Within r²SCAN-L, Ni6MgAs2P2 in No. 38 (remark: doubtful: it includes the strain energy of another functional's geometry) is found to have an energy of mixing ΔE_mix (reference states: MgNi6As4 and MgNi6P4, both in space group P-6m2) of -5.463 meV atom⁻¹.